First-principles data

Calculations on Ti3PdAl2C (Fd-3m, cubic) with r²SCAN yield a shear modulus of 91.2 GPa, a Young's modulus of 231 GPa, a Poisson ratio (ν) of 0.27, a theoretical density of 5.35 g cm⁻³, a hydrostatic bulk modulus of 166 GPa and a universal anisotropy index A^U of 0.11.

Calculations on Zr4RhPd3 (Pm) with r²SCAN yield a shear modulus of 34.3 GPa, a Young's modulus of 95.6 GPa, a Poisson ratio (ν) of 0.39, a theoretical density of 8.70 g cm⁻³, a hydrostatic bulk modulus of 142 GPa and a universal anisotropy index A^U of 1.4.

Calculations on AsSeS (C2/m, monoclinic) with r2SCAN+rVV10 yield a shear modulus of 15.2 GPa, a Young's modulus of 38.9 GPa, a Poisson ratio (ν) of 0.28, a theoretical density of 4.54 g cm⁻³, a hydrostatic bulk modulus of 27.8 GPa and a universal anisotropy index A^U of 2.7.

Calculations on MgZn2CrN4 (Pmn21, orthorhombic) with r²SCAN yield a shear modulus of 65.3 GPa, a Young's modulus of 172 GPa, a Poisson ratio (ν) of 0.32, a theoretical density of 4.74 g cm⁻³, a hydrostatic bulk modulus of 157 GPa and a universal anisotropy index A^U of 0.07.

With r²SCAN, we obtain for Ta6SnSb (Pm-3, cubic) a shear modulus of 72.5 GPa, a Young's modulus of 194 GPa, a Poisson ratio (ν) of 0.34, a theoretical density of 14.9 g cm⁻³, a hydrostatic bulk modulus of 196 GPa and a universal anisotropy index A^U of 1.1.

With r²SCAN, we obtain for LaNiIn2 (Cmcm) a shear modulus of 28.4 GPa, a Young's modulus of 75.4 GPa, a Poisson ratio (ν) of 0.33, a theoretical density of 7.81 g cm⁻³, a hydrostatic bulk modulus of 68.8 GPa and a universal anisotropy index A^U of 1.3.

Calculations on Ca3Ga4Al7 (C2/m, monoclinic) with r²SCAN yield a shear modulus of 41.7 GPa, a Young's modulus of 103 GPa, a Poisson ratio (ν) of 0.23, a theoretical density of 3.58 g cm⁻³, a hydrostatic bulk modulus of 64.4 GPa and a universal anisotropy index A^U of 0.22.

With r²SCAN, we obtain for Ca2NiAu3Ga4 (P-4m2, tetragonal) a shear modulus of 22.6 GPa, a Young's modulus of 62.4 GPa, a Poisson ratio (ν) of 0.38, a theoretical density of 8.70 g cm⁻³, a hydrostatic bulk modulus of 85.4 GPa and a universal anisotropy index A^U of 0.17.

With r²SCAN, we obtain for FeB-type LaCu a shear modulus of 13.8 GPa, a Young's modulus of 38.1 GPa, a Poisson ratio (ν) of 0.38, a theoretical density of 6.84 g cm⁻³, a hydrostatic bulk modulus of 52.8 GPa and a universal anisotropy index A^U of 1.5.

Calculations on Nb4MoSe9S (R3m, rhombohedral) with r2SCAN+rVV10 yield a shear modulus of 27.6 GPa, a Young's modulus of 69.3 GPa, a Poisson ratio (ν) of 0.25, a theoretical density of 6.16 g cm⁻³, a hydrostatic bulk modulus of 36.6 GPa and a universal anisotropy index A^U of 3.8.

With r²SCAN, we obtain for La4IrPtAg2 (P2/m, monoclinic) a shear modulus of 20.3 GPa, a Young's modulus of 54.0 GPa, a Poisson ratio (ν) of 0.33, a theoretical density of 8.25 g cm⁻³, a hydrostatic bulk modulus of 52.1 GPa and a universal anisotropy index A^U of 1.2.

Calculations on TlTbP2Se6 (P21, monoclinic) with r2SCAN+rVV10 yield a shear modulus of 15.6 GPa, a Young's modulus of 39.8 GPa, a Poisson ratio (ν) of 0.28, a theoretical density of 5.76 g cm⁻³, a hydrostatic bulk modulus of 28.9 GPa and a universal anisotropy index A^U of 0.51.

With r²SCAN, we obtain for Ba2Zn5Ga3 (P-4m2) a shear modulus of 25.1 GPa, a Young's modulus of 64.7 GPa, a Poisson ratio (ν) of 0.29, a theoretical density of 6.15 g cm⁻³, a hydrostatic bulk modulus of 51.2 GPa and a universal anisotropy index A^U of 0.99.

Calculations on Ba6NiPdAu2 (R3, rhombohedral) with r²SCAN yield a shear modulus of 9.1 GPa, a Young's modulus of 23.8 GPa, a Poisson ratio (ν) of 0.31, a theoretical density of 5.56 g cm⁻³, a hydrostatic bulk modulus of 21.4 GPa and a universal anisotropy index A^U of 0.12.

With r²SCAN, we obtain for Hf5Ru3 (P4/mmm, tetragonal) a shear modulus of 88.2 GPa, a Young's modulus of 226 GPa, a Poisson ratio (ν) of 0.28, a theoretical density of 13.8 g cm⁻³, a hydrostatic bulk modulus of 170 GPa and a universal anisotropy index A^U of 0.18.

Calculations on Sr4Pd2In3 (C2/m, monoclinic) with r²SCAN yield a shear modulus of 15.4 GPa, a Young's modulus of 39.8 GPa, a Poisson ratio (ν) of 0.30, a theoretical density of 5.46 g cm⁻³, a hydrostatic bulk modulus of 31.0 GPa and a universal anisotropy index A^U of 1.5.